DFT results

crystal; space group; functional; remark; enthalpy of mixing ΔH_mix from the Cmmm end members ScTaO₄ and ScNbO₄ [meV/atom]
ordered ScTa₀.₅Nb₀.₅O₄; Immm, No. 71; AM05; doubtful: the cell and its end members may not have kept one structure; -0.068